Computed values

Mn on Hf's site in HfSiO4 (I41/amd) (charge -2, spin 5/2, about D2d symmetry, nucleus: Mn with 8 O at 2.17 to 2.42 Å, part of the defect and with the most spin) was studied in DFT-HSE06 (remark: transition-metal guests' couplings missed their lab check; the orbital term is left out, and may be large), where its lowest-magnitude ⁵⁵Mn principal HFCC A<sub>ii</sub> equals -174 MHz, its ⁵⁵Mn principal hyperfine coupling constant of intermediate magnitude equals -174 MHz, its ⁵⁵Mn principal hyperfine coupling constant (largest in magnitude) equals -178 MHz and its core-polarization contribution to the ⁵⁵Mn isotropic hyperfine constant equals -243 MHz. Within DFT-HSE06, the Mn<sub>Ga</sub>–Cd<sub>Ga</sub> complex in wurtzite gallium nitride (charge 0, spin 3/2, about Cs symmetry, nucleus: Mn with 4 N at 1.79 to 1.94 Å, part of the defect and with the most spin) (remark: transition-metal guests' couplings missed their lab check; the orbital term is left out, and may be large) is found to have a lowest-magnitude ⁵⁵Mn principal HFCC A<sub>ii</sub> of -28.7 MHz, a ⁵⁵Mn principal hyperfine coupling constant of intermediate magnitude of -63.7 MHz, a ⁵⁵Mn principal hyperfine coupling constant (largest in magnitude) of -173 MHz and a core-polarization contribution to the ⁵⁵Mn isotropic hyperfine constant of -252 MHz.